{"compound": "freestanding ZrO2 membrane with (001) faces and 6 cation layers, derived from the tetragonal P42/nmc polymorph", "system": "planes indexed in a 3.6 Å × 3.6 Å × 5.2 Å cell, no surface passivation, after in-plane cell relaxation, using pre-relaxation areas", "method": "one-shot HSE06 on r2SCAN+rVV10 orbitals and geometries", "remark": "not checked against measurements", "relative energy of the parent bulk polymorph, referenced to bulk monoclinic P21/c [meV per cation]": 96.6}
{"compound": "freestanding HfO2 membrane with (101) faces and 5 cation layers, derived from the tetragonal P42/nmc polymorph", "system": "top and bottom surfaces each with 1 NH3 added per 45 Å², Miller indices of the 3.6 × 3.6 × 5.2 Å cell", "method": "one-shot HSE06 on r2SCAN+rVV10 orbitals and geometries", "remark": "not checked against measurements", "relative energy of the parent bulk polymorph, referenced to bulk monoclinic P21/c [meV per cation]": 155.5}